First-principles data

With PBEsol on HSE06 geometries, we obtain for the model's 26 Si atoms bonded to four O in the amorphous SiO2 in a stack of Si(001)–SiO2 interface subjected to a biaxial compression of 1.5% (remark: atoms' shifts narrowly missed their lab check; one small model of the interface; the frozen core made Si's shifts 12% too large in test molecules; includes this model's interface dipole) a mean initial-state Si 2p binding-energy shift (relative to the mean line inside the Si) of 1.56 eV, a lowest initial-state Si 2p binding-energy shift (relative to the mean line inside the Si) of 1.09 eV and a highest initial-state Si 2p binding-energy shift (relative to the mean line inside the Si) of 1.84 eV.